Computed values

## 4H-SiC, point defect Ir_i, 4H polytype, charge state -1
DFT (r2SCAN) results
remark: such values missed their lab check
C 1s ΔBE (initial state, defective minus perfect crystal, 2-atom average at 3.9 Å from the defect center): -0.55 eV